Relaxed structures from a DFT study of these cases:
- a Ga vacancy with added 2 H near the interface of Al2O3 on GaN(0001)
- a Ga vacancy near the interface of Al2O3 on GaN(0001)

They can include metastable forms and reference structures, such as a clean host or a free molecule. Learned potentials proposed many of the starting structures, and made any amorphous part.

A periodic cell (Al52Ga74H6N75O79, charge +5), relaxed in r2SCAN:
286
Lattice="11.4785 0 0 -0.4415 11.47 0 -0.3313 -0.3754 23.6772" pbc="T T T"
N 0.82 10.07 0.042
N 8.759 2.457 0.114
N 2.539 4.01 0.088
N 7.882 5.489 0.052
N 0.355 1.695 0.189
N 10.97 4.786 0.169
N 4.769 6.266 0.167
N 6.999 8.552 0.177
N 3.96 9.376 0.246
N 6.562 0.183 0.258
N 1.707 7.068 0.269
N 10.066 7.837 0.306
N 9.178 10.893 0.263
Ga 5.183 1.493 0.697
Ga 2.173 2.2 0.711
Ga 7.369 3.736 0.689
Ga 10.488 3.005 0.791
Ga 4.325 4.477 0.758
Ga 1.247 5.253 0.823
Ga 9.587 6.009 0.835
Ga 6.571 6.753 0.785
Ga 3.506 7.579 0.833
Ga 2.587 10.639 0.772
Ga 10.983 11.349 0.779
Ga 8.32 0.74 0.863
Ga 0.36 8.348 0.857
Ga 8.711 9.094 0.903
Ga 5.72 9.843 0.871
N 5.184 1.478 2.68
N 2.11 2.235 2.679
N 10.497 3.002 2.737
N 7.39 3.758 2.683
N 4.304 4.522 2.717
N 6.527 6.818 2.744
N 2.541 10.658 2.721
N 10.954 11.408 2.729
N 8.289 0.726 2.787
N 1.228 5.298 2.759
N 9.608 6.053 2.784
N 3.438 7.596 2.768
N 0.352 8.364 2.792
N 8.728 9.125 2.833
N 5.656 9.891 2.797
Ga 3.428 0.976 3.346
Ga 5.631 3.253 3.338
Ga 6.507 0.226 3.374
Ga 0.352 1.732 3.353
Ga 8.72 2.52 3.373
Ga 2.546 4.011 3.361
Ga 10.943 4.78 3.381
Ga 7.828 5.529 3.359
Ga 4.757 6.304 3.36
Ga 1.677 7.077 3.395
Ga 10.059 7.841 3.405
Ga 6.952 8.598 3.409
Ga 3.868 9.392 3.373
Ga 0.794 10.157 3.392
Ga 9.181 10.929 3.39
N 6.492 0.244 5.33
N 3.397 0.998 5.314
N 0.324 1.756 5.324
N 8.711 2.531 5.34
N 5.612 3.285 5.304
N 2.514 4.047 5.326
N 10.923 4.804 5.343
N 7.817 5.57 5.322
N 4.734 6.347 5.319
N 3.835 9.419 5.332
N 0.764 10.181 5.349
N 1.647 7.101 5.351
N 10.044 7.873 5.404
N 6.932 8.644 5.366
N 9.159 10.954 5.353
Ga 5.156 1.511 5.936
Ga 7.367 3.793 5.942
Ga 4.283 4.563 5.922
Ga 9.578 6.051 5.915
Ga 6.495 6.846 5.94
Ga 3.415 7.629 5.945
Ga 0.366 8.402 5.948
Ga 8.692 9.182 5.921
Ga 5.593 9.938 5.947
Ga 11.366 -0.012 5.968
Ga 8.252 0.749 5.952
Ga 2.081 2.271 5.962
Ga 10.48 3.024 5.959
Ga 1.201 5.323 5.979
Ga 2.524 10.699 5.968
N 11.351 0.009 7.948
N 8.235 0.75 7.933
N 5.123 1.53 7.895
N 2.053 2.299 7.941
N 10.46 3.052 7.943
N 7.356 3.823 7.909
N 4.259 4.599 7.879
N 9.561 6.097 7.928
N 6.494 6.886 7.902
N 3.386 7.663 7.896
N 8.697 9.201 7.948
N 5.571 9.967 7.916
N 2.483 10.718 7.948
N 1.158 5.359 7.963
N 0.332 8.443 7.968
Ga 10.031 7.896 8.181
Ga 6.443 0.287 8.542
Ga 8.679 2.544 8.504
Ga 5.567 3.311 8.478
Ga 2.515 4.086 8.531
Ga 7.786 5.604 8.529
Ga 4.708 6.386 8.486
Ga 6.893 8.686 8.46
Ga 3.803 9.436 8.532
Ga 9.155 10.999 8.541
Ga 3.374 1.03 8.565
Ga 0.303 1.784 8.579
Ga 10.872 4.835 8.555
Ga 1.654 7.149 8.606
Ga 0.74 10.231 8.588
N 5.528 3.325 10.422
N 4.728 6.421 10.417
N 6.867 8.74 10.417
N 6.39 0.343 10.523
N 3.321 1.044 10.541
N 8.664 2.565 10.46
N 2.512 4.109 10.521
N 7.75 5.608 10.515
N 1.688 7.117 10.522
N 3.749 9.467 10.505
N 9.197 11.037 10.546
N 0.277 1.798 10.579
N 10.826 4.842 10.605
O 0.75 10.467 10.576
N 10.301 7.962 10.665
Ga 7.264 3.768 11.013
Ga 4.305 4.662 11.033
Ga 1.159 5.411 10.965
Ga 8.159 0.834 11.144
Ga 2.047 2.353 11.144
Ga 10.4 2.997 11.125
Ga 6.433 6.931 11.064
Ga 3.385 7.667 11.131
Ga 8.424 9.457 11.081
Ga 5.502 10.02 11.055
Ga 5.029 1.625 11.186
Ga 2.512 10.747 11.187
Ga -0.145 0.092 11.348
N -0.272 8.195 11.284
Ga 9.371 5.695 11.44
H 8.249 0.638 12.668
O 7.21 3.373 12.833
O 6.607 7.365 12.829
O 8.848 8.996 12.815
O 4.705 4.777 12.903
O 1.132 5.128 12.947
O 3.95 7.581 12.902
O 5.418 10.027 12.91
O 4.561 2.027 12.995
O 1.734 2.619 12.976
H 2.055 4.835 13.011
O 10.27 2.993 13.06
O 2.574 10.875 13.133
O 8.991 6.069 13.174
O 0.018 0.109 13.423
H 9.09 9.714 13.435
Al 8.127 7.594 13.719
Al 5.542 3.326 13.76
Al 0.339 3.58 13.845
Al 5.372 8.373 13.839
Al 8.568 2.846 13.896
Al 4.14 6.128 13.888
O 0.322 7.851 14.026
Al 4.205 10.788 13.959
Al 1.205 11.21 14.243
Al 2.888 2.489 14.345
Al 0.886 6.332 14.506
O 8.621 1.2 14.678
Al 10.229 0.388 14.823
O 11.044 5.058 14.81
O 2.636 6.031 14.77
O 6.999 8.54 14.878
Al 9.251 5.645 15.006
O 4.321 9.386 15.017
O 5.242 0.546 15.078
O 6.689 2.842 15.141
O 4.17 3.547 15.058
O 5.167 6.843 15.071
O 9.414 7.501 15.129
Al 10.812 8.78 15.099
O 9.463 10.117 15.106
O 8.925 3.916 15.197
O 2.368 1.008 15.285
O 1.369 3.254 15.298
Al 6.951 1.048 15.515
O 0.763 10.047 15.461
O 7.515 5.799 15.787
Al 7.983 9.535 15.966
O 10.904 1.302 16.186
Al 6.538 7.234 16.19
Al 7.452 4.031 16.342
O 7.056 10.923 16.363
O 0.894 6.238 16.488
Al 2.61 6.419 16.506
Al 1.117 1.942 16.569
Al -0.158 4.894 16.617
Al 4.14 9.112 16.716
Al 4.632 0.841 16.754
Al 4.37 3.887 16.788
O 2.627 8.169 16.812
O -0.501 8.543 16.91
Al 1.149 9.195 16.971
O 9.775 5.734 17.125
O 6.277 1.398 17.217
O 7.994 8.242 17.169
Al 9.596 7.514 17.329
O 3.806 2.298 17.366
O 5.972 4.348 17.421
O 5.362 7.978 17.377
O 0.026 3.378 17.467
O 3.305 5.15 17.476
O 3.979 10.713 17.498
Al 9.965 2.203 17.62
O 8.654 3.46 17.663
Al 7.308 0.237 17.962
O 8.894 0.866 18.184
O 1.555 1.284 18.172
O 1.584 9.78 18.57
Al 9.097 4.839 18.688
Al 3.354 2.294 19.129
O 9.929 7.526 19.098
Al 5.133 7.637 19.111
O 5.972 10.829 19.204
Al 1.558 -0.095 19.293
O 2.133 3.643 19.341
Al 5.919 4.588 19.26
O 10.608 2.09 19.358
Al 0.326 3.393 19.43
O 10.765 4.935 19.397
Al 2.959 5.28 19.397
O 4.69 5.976 19.438
O 1.683 6.627 19.381
O 3.817 8.796 19.404
O 8.642 10.127 19.422
Al 4.167 10.631 19.431
O -0.602 10.887 19.409
Al 9.891 0.441 19.612
O 3.466 0.554 19.638
O 7.62 5.063 19.643
O 4.824 3.245 19.706
Al 2.042 8.397 19.738
Al 10.182 9.244 19.738
Al -0.136 6.643 19.886
O 6.57 8.069 19.942
Al 7.079 9.694 19.924
O 0.268 8.498 20.347
O 1.684 -0.332 21.178
O 9.279 0.628 21.327
O 6.763 2.093 21.312
O 0.53 3.57 21.317
O 3.054 5.123 21.295
O 4.085 10.612 21.358
O 3.398 2.276 21.513
O 5.846 4.765 21.495
O 2.245 8.579 21.538
Al 5.273 2.928 21.597
O 9.006 3.829 21.573
O 10.78 6.255 21.569
O 9.835 9.189 21.603
Al 3.244 0.444 21.716
Al 7.638 5.088 21.699
O 8.03 6.864 21.716
O 4.902 7.617 21.747
O 7.138 9.783 21.682
Al 8.363 2.12 21.911
Al 2.238 3.632 21.893
Al 6.674 8.042 21.925
Al 0.735 9.539 21.855
Al 10.63 4.477 21.991
Al 4.503 5.882 21.986
Al 3.821 9.008 22.096
Al 8.686 10.494 22.131
Al 9.621 7.465 22.171
H 0.002 1.314 22.845
H 6.259 -0.235 22.914
H 1.38 6.717 22.926
N 5.274 2.87 23.641
N 3.123 0.517 23.665

A periodic cell (Al52Ga74H6N75O79, charge +5), relaxed in r2SCAN:
286
Lattice="11.4785 0 0 -0.4415 11.47 0 -0.3313 -0.3754 23.6772" pbc="T T T"
N 7.878 5.5 0.046
N 8.76 2.46 0.098
N 2.538 4.016 0.094
N 0.815 10.091 0.051
N 6.554 0.182 0.239
N 0.352 1.703 0.196
N 10.966 4.795 0.17
N 4.762 6.269 0.173
N 6.982 8.561 0.167
N 3.925 9.368 0.222
N 1.697 7.075 0.279
N 10.061 7.841 0.301
N 9.177 10.905 0.273
Ga 5.177 1.491 0.683
Ga 2.171 2.205 0.712
Ga 7.372 3.74 0.671
Ga 8.314 0.741 0.844
Ga 10.485 3.01 0.783
Ga 4.327 4.478 0.757
Ga 1.243 5.258 0.821
Ga 9.584 6.022 0.824
Ga 6.567 6.758 0.775
Ga 3.498 7.578 0.836
Ga 5.69 9.842 0.838
Ga 2.563 10.637 0.756
Ga 10.985 11.353 0.79
Ga 0.354 8.37 0.853
Ga 8.704 9.101 0.888
N 5.193 1.473 2.676
N 2.118 2.232 2.686
N 10.504 2.997 2.737
N 7.401 3.755 2.678
N 4.316 4.518 2.723
N 6.535 6.814 2.74
N 2.551 10.654 2.723
N 10.961 11.41 2.741
N 8.291 0.725 2.778
N 1.238 5.292 2.762
N 9.617 6.051 2.789
N 3.45 7.591 2.777
N 0.359 8.361 2.805
N 8.733 9.122 2.832
N 5.655 9.887 2.778
Ga 3.439 0.97 3.341
Ga 5.645 3.246 3.331
Ga 6.514 0.218 3.365
Ga 0.36 1.731 3.358
Ga 8.727 2.514 3.368
Ga 2.559 4.005 3.359
Ga 10.953 4.773 3.373
Ga 7.835 5.524 3.351
Ga 4.772 6.3 3.361
Ga 1.689 7.069 3.388
Ga 10.065 7.839 3.4
Ga 6.952 8.596 3.391
Ga 3.876 9.39 3.372
Ga 0.805 10.159 3.388
Ga 9.186 10.932 3.375
N 6.514 0.227 5.334
N 3.419 0.988 5.317
N 0.344 1.742 5.337
N 8.73 2.52 5.345
N 5.636 3.272 5.306
N 2.538 4.034 5.331
N 10.949 4.785 5.343
N 7.834 5.559 5.323
N 4.768 6.335 5.333
N 3.857 9.407 5.344
N 9.179 10.954 5.342
N 1.68 7.08 5.354
N 10.065 7.864 5.44
N 6.943 8.633 5.353
N 0.786 10.18 5.353
Ga 5.179 1.498 5.933
Ga 7.39 3.782 5.946
Ga 4.309 4.548 5.922
Ga 9.598 6.016 5.904
Ga 3.448 7.613 5.944
Ga 0.414 8.395 5.916
Ga 8.691 9.193 5.895
Ga 11.379 -0.026 5.977
Ga 8.274 0.738 5.958
Ga 2.103 2.257 5.965
Ga 10.5 3.008 5.967
Ga 1.224 5.302 5.976
Ga 6.53 6.843 5.954
Ga 5.619 9.922 5.956
Ga 2.548 10.691 5.968
N 8.272 0.724 7.945
N 5.152 1.512 7.895
N 2.081 2.279 7.949
N 7.394 3.811 7.921
N 4.293 4.581 7.884
N 9.604 6.072 7.927
N 6.554 6.886 7.935
N 3.428 7.635 7.915
N 8.723 9.197 7.911
N 5.612 9.938 7.936
N -0.109 -0.025 7.975
N 10.492 3.03 7.955
N 1.193 5.331 7.974
Ga 10.058 7.889 8.01
N 0.39 8.413 7.955
N 2.513 10.698 7.959
Ga 6.475 0.27 8.54
Ga 8.71 2.518 8.514
Ga 5.604 3.294 8.479
Ga 2.55 4.061 8.546
Ga 4.77 6.359 8.479
Ga 1.691 7.104 8.549
Ga 6.963 8.691 8.519
Ga 3.841 9.422 8.529
Ga 3.405 1.013 8.568
Ga 0.332 1.757 8.587
Ga 10.906 4.81 8.585
Ga 7.841 5.586 8.555
Ga 0.769 10.204 8.586
Ga 9.171 10.955 8.591
N 5.566 3.306 10.418
N 4.808 6.387 10.416
N 10.433 8.305 10.361
N 6.415 0.325 10.511
N 3.348 1.018 10.547
N 8.69 2.528 10.475
N 2.56 4.093 10.53
N 6.966 8.77 10.498
N 3.778 9.45 10.51
N 0.322 1.745 10.59
N 10.865 4.78 10.607
N 7.824 5.583 10.557
N 1.774 7.057 10.557
O 0.768 10.346 10.639
N 9.209 10.991 10.602
H 1.178 7.798 10.911
Ga 7.295 3.743 11.03
Ga 10.433 2.941 11.127
Ga 4.35 4.629 11.059
Ga 1.201 5.299 11.138
Ga 6.521 6.926 11.07
N 10.45 7.536 11.149
Ga 3.546 7.641 11.11
Ga 5.537 10.017 11.066
Ga 8.173 0.809 11.161
Ga 5.073 1.602 11.18
Ga 2.087 2.331 11.171
Ga 2.537 10.737 11.204
Ga -0.129 0.047 11.36
Ga 8.421 9.52 11.429
Ga 9.427 5.594 11.553
H 8.209 0.522 12.68
O 7.231 3.345 12.847
O 6.643 7.413 12.825
O 4.775 4.778 12.903
O 3.936 7.566 12.909
O 5.397 10.03 12.922
O 4.647 1.964 12.974
O 1.727 2.531 12.993
O 0.974 5.13 12.95
O 9.195 8.858 12.961
O 10.272 2.973 13.063
O 2.534 10.828 13.17
O 8.983 6.021 13.273
O -0.04 0.018 13.445
H 1.188 8.328 13.629
Al 8.153 7.594 13.732
O 0.362 7.83 13.729
Al 5.538 3.305 13.763
Al 0.373 3.619 13.784
Al 8.588 2.853 13.902
Al 4.109 6.083 13.892
Al 5.368 8.364 13.858
Al 4.2 10.812 13.982
Al 1.145 11.204 14.264
Al 2.797 2.506 14.422
Al 0.86 6.197 14.402
Al 10.497 8.961 14.486
O 8.555 1.217 14.68
O 2.597 6.115 14.765
Al 10.146 0.412 14.876
O 11.019 5.016 14.853
O 7.018 8.543 14.875
O 4.115 3.571 15.027
O 5.169 6.836 15.04
O 4.313 9.394 15.029
O 5.194 0.569 15.124
Al 9.257 5.602 15.08
O 6.619 2.877 15.187
O 8.888 3.881 15.24
O 9.596 7.529 15.184
O 9.39 10.191 15.249
O 2.268 0.975 15.329
O 1.351 3.272 15.302
O 0.596 9.84 15.281
Al 6.908 1.09 15.551
O 7.525 5.833 15.786
Al 7.917 9.58 16.008
O 10.847 1.345 16.213
Al 6.512 7.242 16.196
Al 7.422 4.055 16.379
O 0.792 6.391 16.406
O 6.979 10.954 16.405
Al 2.531 6.496 16.497
Al 1.041 1.994 16.605
Al -0.143 4.938 16.638
Al 4.091 9.147 16.738
Al 4.629 0.875 16.808
Al 4.329 3.941 16.764
O 2.545 8.245 16.771
Al 0.997 9.203 16.935
O 9.771 5.74 17.033
O 7.951 8.221 17.137
Al 9.585 7.523 17.214
O 6.26 1.449 17.266
O 3.794 2.345 17.349
O 5.924 4.413 17.416
O 3.229 5.197 17.428
O 5.303 7.979 17.365
O 10.815 8.815 17.403
O 0.025 3.414 17.468
O 4.011 10.741 17.531
Al 9.895 2.294 17.673
O 8.624 3.58 17.733
Al 7.273 0.272 18.009
O 8.851 0.92 18.219
O 1.583 1.375 18.197
O 1.601 9.857 18.485
Al 9.087 5.054 18.709
O 9.756 7.278 19.043
Al 3.321 2.315 19.114
Al 5.09 7.645 19.112
Al 10.308 9.244 19.155
Al 1.577 -0.05 19.268
O 2.126 3.681 19.344
Al 5.894 4.606 19.269
O 1.665 6.643 19.328
O 8.712 10.07 19.324
O 6 10.807 19.251
O -0.578 10.96 19.282
O 10.602 2.115 19.361
Al 0.321 3.407 19.44
O 10.781 4.934 19.371
Al 2.924 5.315 19.397
O 4.651 5.981 19.422
O 3.774 8.805 19.401
Al 4.176 10.636 19.462
Al 9.912 0.448 19.593
O 3.469 0.571 19.636
O 4.813 3.246 19.705
O 7.578 5.115 19.67
Al 1.976 8.436 19.672
Al -0.185 6.648 19.842
O 6.53 8.066 19.939
Al 7.161 9.649 19.885
O 0.175 8.486 20.108
O 1.619 -0.307 21.15
O 9.299 0.62 21.306
O 6.763 2.099 21.308
O 0.521 3.582 21.325
O 3.028 5.148 21.302
O 4.028 10.596 21.363
O 3.377 2.282 21.517
O 5.826 4.778 21.499
O 2.086 8.618 21.486
Al 5.265 2.929 21.585
O 9.001 3.85 21.57
O 10.79 6.281 21.555
O 7.274 9.738 21.643
Al 3.192 0.443 21.713
Al 7.631 5.117 21.675
O 8.04 6.9 21.721
O 4.852 7.633 21.737
O 10.05 9.254 21.726
Al 0.507 9.566 21.788
Al 8.371 2.126 21.888
Al 2.229 3.646 21.895
Al 6.656 8.055 21.912
Al 10.624 4.502 21.987
Al 4.483 5.891 21.991
Al 9.644 7.516 22.148
Al 3.695 8.984 22.06
Al 8.791 10.485 22.126
H 6.253 -0.229 22.895
H 0.006 1.317 22.851
H 1.367 6.732 22.936
N 5.272 2.87 23.638
N 3.111 0.521 23.665

A periodic cell (Al52Ga74H6N75O79, charge +5), relaxed in r2SCAN:
286
Lattice="11.4785 0 0 -0.4415 11.47 0 -0.3313 -0.3754 23.6772" pbc="T T T"
N 7.878 5.5 0.046
N 8.76 2.46 0.098
N 2.538 4.016 0.094
N 0.815 10.091 0.05
N 6.555 0.182 0.239
N 0.353 1.703 0.195
N 10.966 4.795 0.17
N 4.763 6.269 0.173
N 6.982 8.56 0.167
N 3.925 9.368 0.223
N 1.697 7.075 0.279
N 10.061 7.841 0.301
N 9.177 10.905 0.273
Ga 5.177 1.491 0.683
Ga 2.171 2.205 0.712
Ga 7.372 3.74 0.671
Ga 8.314 0.742 0.844
Ga 10.485 3.01 0.783
Ga 4.327 4.478 0.757
Ga 1.243 5.259 0.821
Ga 9.584 6.023 0.824
Ga 6.567 6.758 0.775
Ga 3.498 7.579 0.836
Ga 5.69 9.842 0.839
Ga 2.563 10.637 0.756
Ga 10.986 11.353 0.79
Ga 0.354 8.37 0.852
Ga 8.704 9.101 0.888
N 5.193 1.473 2.676
N 2.118 2.232 2.686
N 10.504 2.998 2.737
N 7.401 3.755 2.678
N 4.316 4.519 2.723
N 6.535 6.814 2.74
N 2.551 10.654 2.723
N 10.962 11.41 2.741
N 8.291 0.725 2.778
N 1.238 5.292 2.762
N 9.617 6.052 2.789
N 3.45 7.591 2.777
N 0.359 8.361 2.805
N 8.733 9.122 2.832
N 5.655 9.888 2.779
Ga 3.439 0.97 3.341
Ga 5.646 3.246 3.331
Ga 6.515 0.218 3.366
Ga 0.36 1.731 3.358
Ga 8.727 2.514 3.369
Ga 2.559 4.005 3.36
Ga 10.953 4.773 3.373
Ga 7.835 5.524 3.351
Ga 4.772 6.3 3.362
Ga 1.689 7.07 3.388
Ga 10.065 7.839 3.401
Ga 6.952 8.596 3.391
Ga 3.876 9.39 3.372
Ga 0.805 10.159 3.388
Ga 9.187 10.932 3.376
N 6.514 0.227 5.334
N 3.419 0.988 5.317
N 0.344 1.742 5.337
N 8.73 2.52 5.345
N 5.636 3.272 5.307
N 2.538 4.034 5.332
N 10.949 4.785 5.343
N 7.835 5.559 5.323
N 4.768 6.335 5.333
N 3.857 9.407 5.344
N 9.179 10.954 5.343
N 1.68 7.08 5.354
N 10.065 7.864 5.439
N 6.943 8.633 5.353
N 0.786 10.179 5.353
Ga 5.179 1.498 5.933
Ga 7.39 3.782 5.947
Ga 4.309 4.548 5.922
Ga 9.598 6.017 5.904
Ga 3.449 7.613 5.945
Ga 0.413 8.395 5.917
Ga 8.691 9.193 5.896
Ga 11.379 -0.026 5.978
Ga 8.274 0.738 5.958
Ga 2.103 2.257 5.965
Ga 10.5 3.008 5.967
Ga 1.224 5.302 5.976
Ga 6.53 6.843 5.955
Ga 5.619 9.922 5.956
Ga 2.548 10.691 5.968
N 8.272 0.724 7.945
N 5.153 1.512 7.896
N 2.081 2.279 7.949
N 7.394 3.811 7.921
N 4.293 4.581 7.884
N 9.604 6.073 7.927
N 6.554 6.886 7.935
N 3.429 7.635 7.916
N 8.723 9.197 7.911
N 5.612 9.938 7.937
N -0.109 -0.025 7.975
N 10.492 3.03 7.955
N 1.194 5.331 7.974
Ga 10.058 7.889 8.013
N 0.389 8.413 7.956
N 2.513 10.698 7.959
Ga 6.475 0.27 8.54
Ga 8.71 2.518 8.514
Ga 5.604 3.294 8.479
Ga 2.551 4.061 8.546
Ga 4.77 6.359 8.479
Ga 1.691 7.104 8.55
Ga 6.963 8.691 8.52
Ga 3.841 9.422 8.53
Ga 3.405 1.013 8.568
Ga 0.332 1.757 8.587
Ga 10.906 4.81 8.585
Ga 7.841 5.586 8.556
Ga 0.769 10.204 8.587
Ga 9.171 10.955 8.591
N 5.566 3.305 10.418
N 4.809 6.387 10.416
N 10.433 8.306 10.365
N 6.415 0.325 10.511
N 3.348 1.018 10.547
N 8.69 2.528 10.475
N 2.56 4.093 10.53
N 6.967 8.77 10.498
N 3.778 9.45 10.511
N 0.322 1.745 10.59
N 10.865 4.78 10.607
N 7.824 5.583 10.557
N 1.775 7.056 10.557
O 0.768 10.346 10.64
N 9.209 10.992 10.603
H 1.179 7.796 10.912
Ga 7.295 3.743 11.03
Ga 10.434 2.941 11.127
Ga 4.35 4.629 11.059
Ga 1.202 5.298 11.139
Ga 6.521 6.926 11.071
Ga 3.546 7.641 11.111
Ga 5.537 10.017 11.066
Ga 8.173 0.809 11.161
Ga 5.073 1.602 11.181
Ga 2.087 2.331 11.171
N 10.454 7.537 11.152
Ga 2.537 10.737 11.204
Ga -0.13 0.047 11.36
Ga 8.422 9.521 11.429
Ga 9.428 5.593 11.553
H 8.207 0.522 12.68
O 7.231 3.344 12.847
O 6.643 7.412 12.826
O 4.774 4.777 12.903
O 3.936 7.565 12.91
O 5.397 10.029 12.922
O 4.646 1.963 12.975
O 1.727 2.531 12.993
O 0.972 5.13 12.952
O 9.194 8.86 12.962
O 10.272 2.973 13.063
O 2.534 10.828 13.17
O 8.984 6.022 13.273
O -0.04 0.019 13.445
H 1.187 8.328 13.629
Al 8.153 7.595 13.733
O 0.361 7.83 13.73
Al 5.537 3.305 13.763
Al 0.374 3.619 13.785
Al 8.589 2.853 13.901
Al 4.108 6.082 13.893
Al 5.367 8.364 13.859
Al 4.2 10.812 13.982
Al 1.145 11.204 14.264
Al 2.798 2.506 14.422
Al 0.858 6.197 14.405
Al 10.496 8.96 14.488
O 8.555 1.218 14.68
O 2.596 6.115 14.766
Al 10.146 0.411 14.876
O 11.019 5.016 14.856
O 7.017 8.542 14.876
O 4.115 3.571 15.027
O 5.168 6.835 15.04
O 4.312 9.394 15.029
O 5.194 0.569 15.124
Al 9.256 5.603 15.081
O 6.617 2.877 15.186
O 8.887 3.882 15.239
O 9.594 7.529 15.185
O 9.39 10.191 15.25
O 2.268 0.975 15.329
O 1.352 3.272 15.302
O 0.596 9.84 15.28
Al 6.908 1.09 15.55
O 7.524 5.832 15.786
Al 7.917 9.579 16.008
O 10.848 1.345 16.212
Al 6.512 7.242 16.196
Al 7.42 4.054 16.377
O 0.791 6.393 16.408
O 6.979 10.954 16.404
Al 2.53 6.497 16.498
Al 1.043 1.994 16.605
Al -0.145 4.941 16.642
Al 4.091 9.148 16.738
Al 4.63 0.876 16.809
Al 4.328 3.941 16.764
O 2.546 8.246 16.771
Al 0.998 9.204 16.935
O 9.768 5.741 17.038
O 7.95 8.221 17.138
Al 9.584 7.525 17.218
O 6.261 1.449 17.266
O 3.793 2.345 17.349
O 5.923 4.413 17.416
O 3.228 5.198 17.429
O 5.303 7.979 17.365
O 10.815 8.817 17.401
O 0.025 3.414 17.468
O 4.012 10.741 17.531
Al 9.896 2.291 17.67
O 8.623 3.575 17.73
Al 7.274 0.272 18.009
O 8.853 0.917 18.217
O 1.583 1.376 18.198
O 1.602 9.857 18.485
Al 9.085 5.042 18.708
O 9.761 7.29 19.047
Al 3.32 2.315 19.113
Al 5.091 7.646 19.111
Al 10.309 9.243 19.157
Al 1.578 -0.049 19.268
O 2.125 3.682 19.344
Al 5.893 4.606 19.268
O 1.665 6.644 19.328
O 8.713 10.072 19.326
O 6.001 10.807 19.251
O -0.578 10.96 19.282
O 10.6 2.116 19.361
Al 0.32 3.408 19.44
O 10.779 4.936 19.371
Al 2.924 5.315 19.397
O 4.65 5.981 19.422
O 3.775 8.806 19.401
Al 4.177 10.637 19.462
Al 9.912 0.448 19.593
O 3.47 0.572 19.636
O 4.813 3.246 19.705
O 7.578 5.113 19.669
Al 1.978 8.437 19.673
Al -0.185 6.651 19.843
O 6.531 8.066 19.939
Al 7.162 9.648 19.885
O 0.178 8.489 20.111
O 1.62 -0.307 21.15
O 9.299 0.62 21.306
O 6.763 2.099 21.308
O 0.521 3.583 21.324
O 3.028 5.149 21.302
O 4.03 10.597 21.364
O 3.377 2.282 21.517
O 5.825 4.778 21.499
O 2.089 8.618 21.487
Al 5.265 2.929 21.585
O 9.002 3.85 21.57
O 10.791 6.282 21.555
O 7.274 9.737 21.643
Al 3.192 0.443 21.713
Al 7.631 5.117 21.675
O 8.04 6.899 21.721
O 4.853 7.633 21.737
O 10.05 9.253 21.726
Al 0.508 9.566 21.787
Al 8.371 2.126 21.888
Al 2.229 3.646 21.894
Al 6.657 8.055 21.912
Al 10.624 4.503 21.987
Al 4.483 5.892 21.991
Al 9.644 7.516 22.148
Al 3.697 8.985 22.061
Al 8.791 10.485 22.126
H 6.254 -0.229 22.895
H 0.006 1.317 22.851
H 1.367 6.732 22.935
N 5.272 2.87 23.638
N 3.111 0.521 23.665
